compound & symmetry & system & method & result \\
\hline
InGa₂N₂As & P3m1 & +3.6% isotropic strain within the (101̄0) plane & DFT (PBEsol) & electronic density of states near the Fermi level (within about 0.2 eV) 0.115 states/eV per atom; elastic strain energy 23.20 meV/atom; mean in-plane stress σ_∥ (positive = tensile) 6.143 GPa \\
CoNi₃ & R3̄m & - & DFT (PBEsol) & electronic density of states near the Fermi level (within about 0.2 eV) 1.220 states/eV per atom; mean magnitude of the group velocity on the Fermi surface 2.950 10⁵ m/s; spin polarization P close to the Fermi level -73.20 %; modulus of rigidity (Hill average) 117.2 GPa; modulus of elasticity (Hill average) 301.6 GPa; single-crystal elastic constant C11 429.4 GPa \\